DFT results

formula & space group & system & functional & remark & relaxed interlayer spacing (layers 1 and 2 from the top) [Å] & relaxed interlayer spacing (layers 2 and 3 from the top) [Å] & relaxed interlayer spacing (layers 3 and 4 from the top) [Å] \\
\hline
TaN & P-6m2 & freestanding 1.3-nm-thick (0001)-oriented thin film, thickness 9 atomic layers, two Ta-terminated surfaces, plus an ordered top-side Cl adlayer, areal density 6.7 at./nm² & r2SCAN meta-GGA & - & 1.438 & 1.443 & 1.441 \\
Al$_3$Os$_2$ & I4/mmm & freestanding 1.32-nm-thick (110)-oriented thin film, number of atomic layers N = 6 & r2SCAN meta-GGA & - & 2.205 & 2.187 & 2.201 \\
IrAl & Pm-3m & free-standing 5.08 nm thick (110) film, 24 atomic layers & r2SCAN meta-GGA & - & 2.144 & 2.113 & 2.115 \\
NbP & I4$_1$md & freestanding 1.09-nm-thick (112)-oriented thin film, non-symmetric slab, 10 layers of atoms, niobium-terminated upper face decorated with ordered fluorine adatoms at an areal density of 3.4 nm⁻² & r2SCAN meta-GGA & magnetic here, unlike the bulk, perhaps spuriously & 0.181 & 1.889 & 0.387 \\